DFT results

| crystal | space group | system | method | remark | transverse orbital magnetoresistance Δρ/ρ (averaged over three axes, with field times mean free path at 100 T nm) [%] | transverse orbital magnetoresistance Δρ/ρ (averaged over three axes, with field times mean free path at 1000 T nm) [%] | longitudinal orbital magnetoresistance Δρ/ρ (averaged over three axes, with field times mean free path at 100 T nm) [%] | longitudinal orbital magnetoresistance Δρ/ρ (averaged over three axes, with field times mean free path at 1000 T nm) [%] |
|---|---|---|---|---|---|---|---|---|
| MoRhP | Pnma | r2SCAN structure, axes b < a < c | LAK + Boltzmann transport with a constant mean free path | not checked against measurements | 2.3 | 71 | 0.91 | 21 |
| SrIn2 | P63/mmc | r2SCAN-relaxed structure | HSE06 + Boltzmann transport with a constant mean free path | not checked against measurements | 3.9 | 150 | 0.98 | 8.9 |
| YAgSn | P63mc | r2SCAN-relaxed structure | r2SCAN + Boltzmann transport with a constant mean free path | not checked against measurements | 1.2 | 86 | 0.18 | 6.1 |
| BaAl2Si2 | Cmcm | r²SCAN meta-GGA geometry, axes labelled b, c, a from longest to shortest | HSE06 + Boltzmann transport with a constant mean free path | not checked against measurements | 3.3 | 96 | 1.2 | 13 |
| LaAlSi2 | P-3m1 | r2SCAN-relaxed structure | r2SCAN + Boltzmann transport with a constant mean free path | not checked against measurements | 2.3 | 76 | 1.8 | 31 |
| Rh3Tl2S2 | R-3m | r2SCAN structure | r2SCAN + Boltzmann transport with a constant mean free path | not checked against measurements | 0.40 | 15 | 0.33 | 11 |
| RbHg2 | Imma | crystal structure from r²SCAN, cell edges a, b, c in order of increasing length | LAK + Boltzmann transport with a constant mean free path | not checked against measurements | 2.1 | 42 | 2.0 | 29 |
| Zr3O | R-3c | r2SCAN structure | PBEsol + Boltzmann transport with a constant mean free path | not checked against measurements | 2.9 | 75 | 1.1 | 15 |
| YCu4Al8 | I4/mmm | r2SCAN structure | HSE06 + Boltzmann transport with a constant mean free path | not checked against measurements | 3.2 | 78 | 1.4 | 21 |
| NbNiB | Cmcm | r²SCAN geometry, c < a < b setting | HSE06 + Boltzmann transport with a constant mean free path | not checked against measurements | 2.0 | 56 | 0.84 | 14 |
| fluorite-type LaH2 | Fm-3m | r2SCAN structure | LAK + Boltzmann transport with a constant mean free path | not checked against measurements | 0.11 | 8.6 | 0.033 | 2.4 |
| Pt5GaP | P4/mmm | r2SCAN-relaxed structure | LAK + Boltzmann transport with a constant mean free path | not checked against measurements; the lattice has imaginary phonons at 295 K in one or more functionals | 1.3 | 44 | 0.41 | 9.6 |
| YHg | Pm-3m | r2SCAN-relaxed structure | PBEsol + Boltzmann transport with a constant mean free path | not checked against measurements | 1.1 | 26 | 0.24 | 5.7 |
| Sr2Pd3P3 | Immm | r2SCAN structure, axes a < b < c | PBEsol + Boltzmann transport with a constant mean free path | not checked against measurements | 5.0 | 100 | 1.7 | 30 |
| La2B3Br | P-6m2 | r2SCAN-relaxed structure | HSE06 + Boltzmann transport with a constant mean free path | not checked against measurements | 4.0 | 81 | 1.8 | 24 |
| Zr5Sb3As | P63/mcm | r2SCAN-relaxed structure | LAK + Boltzmann transport with a constant mean free path | not checked against measurements | 4.6 | 98 | 2.8 | 34 |
| Ca6Cu2Sn7 | C2/m | r2SCAN-optimized geometry with lattice parameters b < c < a | r2SCAN + Boltzmann transport with a constant mean free path | not checked against measurements | 3.6 | 89 | 1.8 | 24 |
| BaNi2Ge2 | I4/mmm | r2SCAN-relaxed structure | PBEsol + Boltzmann transport with a constant mean free path | not checked against measurements | 1.1 | 29 | 0.47 | 7.4 |
| LuPtSi | Pnma | relaxed using the r2SCAN functional, b the shortest axis and c the longest | PBEsol + Boltzmann transport with a constant mean free path | not checked against measurements | 2.4 | 52 | 1.5 | 27 |
| SrAuSi3 | I4mm | r2SCAN structure | HSE06 + Boltzmann transport with a constant mean free path | not checked against measurements | 1.2 | 20 | 0.58 | 4.4 |
| Lu6Ni2Sn | Immm | crystal structure from r²SCAN, cell edges a, b, c in order of increasing length | HSE06 + Boltzmann transport with a constant mean free path | not checked against measurements | 4.7 | 130 | 1.8 | 32 |
| Sc3RhC4 | C2/m | r²SCAN geometry, c < a < b setting | r2SCAN + spin-orbit coupling + Boltzmann transport with a constant mean free path | not checked against measurements | 3.6 | 73 | 1.4 | 18 |
| LiYCu2P2 | P-3m1 | r2SCAN-relaxed structure | r2SCAN + spin-orbit coupling + Boltzmann transport with a constant mean free path | not checked against measurements | 2.1 | 110 | 0.83 | 26 |
| Hf2S | P63/mmc | r2SCAN-relaxed structure | LAK + Boltzmann transport with a constant mean free path | not checked against measurements | 0.43 | 22 | 0.092 | 3.9 |
| NbVP | Pnma | relaxed using the r2SCAN functional, b the shortest axis and c the longest | HSE06 + Boltzmann transport with a constant mean free path | not checked against measurements | 2.6 | 56 | 1.4 | 27 |
| AuCd3 | P63cm | r2SCAN-relaxed structure | PBEsol + Boltzmann transport with a constant mean free path | not checked against measurements | 10 | 130 | 5.6 | 46 |
| Bi2Te3-type In2Te3 | R-3m | r2SCAN structure | LAK + Boltzmann transport with a constant mean free path | not checked against measurements; without dispersion, so weakly bound layers or chains may lie too far apart | 1.6 | 89 | 0.49 | 15 |
| WCoB | Pnma | r2SCAN structure, axes b < a < c | PBEsol + Boltzmann transport with a constant mean free path | not checked against measurements | 2.4 | 67 | 0.79 | 13 |
| rock salt YS | Fm-3m | r2SCAN-relaxed structure | r2SCAN + Boltzmann transport with a constant mean free path | not checked against measurements | 0.55 | 10 | 0.30 | 2.6 |
| Hf5Sn3 | P63/mcm | r2SCAN-relaxed structure | r2SCAN + Boltzmann transport with a constant mean free path | not checked against measurements | 2.5 | 48 | 1.0 | 16 |
| Ir4Si5 | P21/m | relaxed using the r2SCAN functional, b the shortest axis and c the longest | HSE06 + Boltzmann transport with a constant mean free path | not checked against measurements | 1.1 | 34 | 0.25 | 7.1 |
| BaCuBi | P63/mmc | r2SCAN-relaxed structure | r2SCAN + spin-orbit coupling + Boltzmann transport with a constant mean free path | not checked against measurements; without dispersion, so weakly bound layers or chains may lie too far apart; its Fermi surface is small, so slight doping could change this greatly; it has a gap, or nearly one, in some functional, so may be no metal | 2.8 | 180 | 0.10 | 1.7 |